PBE+D3(BJ) run on gray As [R-3m] finished: density = 5.959 g/cm³, mean distance to the nearest neighbour = 2.535 Å, lattice constant a = 3.785 Å, lattice constant c = 10.10 Å, shortest distance from As to another atom = 2.535 Å [measured: density = 5.73 g/cm³ (gray arsenic (α)), a = 3.76, c = 10.55 Å (α (A7), hexagonal axes)]
LDA run on ZrSi4C3Ge2 [P3m1] (remark: doubtful) finished: density of states within about 0.2 eV of the Fermi level = 0.283 states/eV per atom
GGA-PBEsol run on ScTaP2 [P63/mmc] finished: formation energy = -1.16 eV/atom
SevenNet-0 (machine-learned potential) run on AgLaTe2 [R-3m] finished: formation energy = -0.97 eV/atom
LDA run on ZrPtS4 [P2/m] (remark: doubtful: it includes the strain energy of another functional's geometry) finished: formation energy = -1.07 eV/atom
GGA-PBEsol run on TiNbRu4PtAl3 [Amm2] finished: formation energy = -0.69 eV/atom
CHGNet 0.3.0+D3(BJ) (machine-learned potential) run on SiBr3 [C2/m], under +3.38% shear between [100] and [010] finished: energy relative to the unstrained cell = 0.356 meV/atom, shear stress = 0.112 GPa
GGA-PBEsol run on NaMg4LaP4 [P2/m] finished: lowest optical phonon at the zone centre (negative if imaginary) = 104.9 cm⁻¹